First-principles data

[PBEsol] tetragonal TaGeSb in P4/nmm, (100) surface, 9.3 Å film: mean density of states in a window of roughly ±0.2 eV centred on EF = 0.604 states/eV per atom
[r2SCAN] AuZn5 in P-62m: mean density of states in a window of roughly ±0.2 eV centred on EF = 0.154 states/eV per atom
[r2SCAN] orthorhombic ordered WSi₁.₅Ge₀.₅ in Amm2, (010) surface, 4.6 Å film (remark: doubtful): mean density of states in a window of roughly ±0.2 eV centred on EF = 0.642 states/eV per atom
[optB88-vdW] trigonal Sc₃HfSn₂C₂ (scandium hafnium tin carbide) in P3m1, (112̄0) surface, 8.3 Å film: mean density of states in a window of roughly ±0.2 eV centred on EF = 0.475 states/eV per atom